DFT results

Cl18 Dy5 Na3 in Pm, no. 6
functional: DFT (r2SCAN)
remark: 4f moments left out
total magnetic moment per atom: 0.00 μB/atom

InP doped to 10^17 cm⁻³ with magnesium and grown at 600 °C with the anion chemical potential a fraction 0.7 of the way from the anion-poor to the anion-rich limit
functional: r2SCAN
log₁₀ of the free-hole density nh in cm⁻³: 16.98
thermodynamic supersaturation: -0.518 eV

K2PtI6 in P21/c
functional: r2SCAN+rVV10
total magnetic moment per atom: 0.00 μB/atom

As1 Lu1 Se1 in P4/nmm, no. 129
functional: r2SCAN+rVV10
volume per atom: 20.8 Å^3/atom

Al4 Co2 Ni3 in P-31m, no. 162
functional: DFT (r2SCAN)
remark: the magnetic order is undecided
largest atomic magnetic moment: 2.02 Bohr magnetons
magnetization: 0.03 T
magnitude of the spin polarization at the Fermi level: 3 %
energy change from FM to the most stable non-FM ordering: 0.0 meV per magnetic atom

Ba1 O5 Ra2 Zr1 in Ima2, no. 46
functional: DFT (r2SCAN)
volume per atom: 19.8 Å^3/atom

Au1 K1 S2 in P4/mbm, no. 127
functional: the study of doping limits (r2SCAN+rVV10, against HSE06's band edges)
CBM energy minus n-type Fermi-level pinning energy: -0.38 eV
p-type Fermi level limit above Ev: -0.26 eV

H2N-Si(O)-S-Si-OH dimer model with +0.5% imposed strain
functional: DFT-PBE
strain and crowding energy E_strain+crowding: 0.49 eV per dimer
ionisation energy I: 4.45 eV

Si: silicon with 2 Na and 1 H added, and 1 Si removed, in charge state −1, structure b91398
functional: PBEsol
E − E_start: 0.11 eV

Ba1 I1 O2 Sb1 in Cmcm, no. 63
functional: r2SCAN+rVV10
theoretical density: 5.75 g/cc
energy relative to competing phases: -63 meV/atom
cohesive energy of the solid: 4.54 eV per atom

Mo3 Nb1 Re1 Sn1 in Cmcm, no. 63
functional: DFT (r2SCAN)
total magnetic moment per atom: 0.00 μB/atom

PaB2P2N7 in Pmn21
functional: DFT (r2SCAN)
ΔHf: -0.97 eV per atom

orthorhombic CsPbBr3 in Pnma, no. 62
functional: HSE06 with spin-orbit coupling
HSE06+SOC band gap: 1.51 eV
spin splitting at the top of the valence band with the HSE06 hybrid functional: 0.000 meV
αR (VBM, HSE06): 0.00 eV Å
HSE06 spin splitting at the conduction band minimum: 0.000 meV
HSE06 Rashba coefficient αR at the CBM: 0.00 eV Å
valley splitting at the valence band maximum (HSE06): 0.000 meV

hexagonal Ti5Si3
functional: two-component LDA
lifetime of delocalized positrons in the perfect lattice: 161 ps

Mg(ClO4)2·4H2O in C2/m, no. 12
functional: r2SCAN+rVV10
theoretical density: 2.06 g/cc
energy relative to competing phases: 36 meV/atom
cohesive energy of the solid: 3.36 eV per atom

Ca2 H13 Y3 in C2/m, no. 12
functional: DFT (r2SCAN)
theoretical density: 3.37 g/cc
energy relative to competing phases: 24 meV/atom
cohesive energy of the solid: 3.28 eV per atom

Al2 La1 Ni1 (010) in Cmcm, no. 63
functional: RPBE
adsorption energy of atomic nitrogen at the GGA-RPBE level: -1.57 eV

L1_2-Ga3Sc (Sc richness = 0.2)
functional: DFT-PBE
average work function Φ_avg: 4.24 eV
average surface stress f: 1.91 N/m

NpOsB4 in Cmmm
functional: DFT (r2SCAN)
ΔHf: -0.55 eV per atom

In3 Pt2 in P-3m1, no. 164, compare: mixture
functional: PBEsol against the same mixture
ΔE vs. competing-phase mixture (PBEsol): -6 meV/atom

B2 FeRh
functional: DFT (r2SCAN)
largest atomic magnetic moment: 3.43 Bohr magnetons
magnetization: 1.92 T
magnitude of the spin polarization at the Fermi level: 82 %
energy change from FM to the most stable non-FM ordering: 28 meV per magnetic atom
experiment: ordered moment = 3.2 μB (CsCl type, for Fe, ferromagnetic phase, above transition, neutron diffraction), saturation moment per atom = 1.85 μB (CsCl-type, polycrystal, 52.0 at.% Rh; high-temperature ferromagnetic phase, extrapolated to 0 K, magnetization)

NaAlSe2 in I4/mcm
functional: DD-RSH-CAM with spin-orbit coupling
theoretical DD-RSH-CAM minimum direct gap minus fundamental gap: 0.18 eV

Al1 Cs1 Si1 in P4/nmm, no. 129
functional: DFT-PBE
volume per atom: 37.3 Å^3/atom

L21 LuCu2In (331)
functional: DFT (r2SCAN)
surface energy σ: 1.49 J/m²